Simulation summary

## Y3Fe4Ge4 (C2/m)
r²SCAN results
net magnetic moment μ: 0.00 μB/atom

## BaCo4Sb12 (Im-3)
r²SCAN results
net magnetic moment μ: 0.12 μB/atom

## RhCoV₂ (P4/mmm, #123)
r²SCAN results
net magnetic moment μ: 0.00 μB/atom

## CoInNbS3 (P21/m)
r²SCAN results
net magnetic moment μ: 0.00 μB/atom

## VLaOSe₂ (C2/m, #12)
r²SCAN results
net magnetic moment μ: 0.00 μB/atom

## vanadium sesquioxide (P1, #1)
r2SCAN+U results
net magnetic moment μ: 0.00 μB/atom

## CrAlCu₂O₄ (P3̄m1, #164)
r2SCAN+U results
net magnetic moment μ: 0.00 μB/atom

## Pt₆Co₅Fe (Immm, #71)
r²SCAN results
net magnetic moment μ: 1.31 μB/atom

## Zn₃HgK₂F₁₂ (C2/m, #12)
r²SCAN results
net magnetic moment μ: 0.10 μB/atom

## GaRhNiTa (I4̄m2, #119)
r²SCAN results
net magnetic moment μ: 0.26 μB/atom

## Fe₂LaSr₂O₇ (I4/mmm, #139)
r2SCAN+U results
net magnetic moment μ: 0.75 μB/atom

## neptunite (Ti₂Fe₂LiNa₂KSi₈O₂₄)
r2SCAN+U results
net magnetic moment μ: 0.20 μB/atom

## FeW₄Nb₅ (P4/mmm, #123)
r²SCAN results
net magnetic moment μ: 0.00 μB/atom

## GaZn₂Co₂ (P4/mbm, #127)
r²SCAN results
net magnetic moment μ: 0.00 μB/atom

## VInF₆ (Fm3̄m, #225)
r2SCAN+U results
net magnetic moment μ: 0.25 μB/atom

## C15 Fe₂Np
r²SCAN results
net magnetic moment μ: 0.02 μB/atom
measured: saturation moment per atom 0.867 μB (cubic Laves phase (MgCu2 type), magnetization)

## CuRuCoTa (Pmmm, #47)
r²SCAN results
net magnetic moment μ: 0.00 μB/atom

## CuMoF6 (I4/mmm)
r2SCAN+U results
net magnetic moment μ: 0.38 μB/atom

## MnAsS (P21/c)
r²SCAN results
net magnetic moment μ: 0.00 μB/atom

## RuPuPbO₆ (P3̄1c, #163)
r²SCAN results
net magnetic moment μ: 0.00 μB/atom

## Y₇La (Fm3̄m, #225)
r²SCAN results
net magnetic moment μ: 0.00 μB/atom

## Cs3NaV2Cl9 (C2/m)
r2SCAN+U+rVV10 results
net magnetic moment μ: 0.00 μB/atom

## PaNa₂Rb₂Se₄ (C2/m, #12)
r2SCAN+rVV10 results
net magnetic moment μ: 0.00 μB/atom

## PdRhBa₆ (P3̄1c, #163)
r²SCAN results
net magnetic moment μ: 0.06 μB/atom